Computed values

Calculations on gaseous ZrF4(PH3) (name: tetrafluoro(phosphine)zirconium) with ωB97M-V//ωB97X-D3(BJ) yield a weight of Zr-centered 4d orbitals in the fragmented anion's excess-electron orbital of 59 %, a weight of Zr-centered 5s orbitals in the fragmented anion's excess-electron orbital of 32 %, a weight of F-centered 2p orbitals in the fragmented anion's excess-electron orbital of 6 % and a square root of the mean-square radius of the fragmented anion's excess-electron orbital of 1.8 angstrom.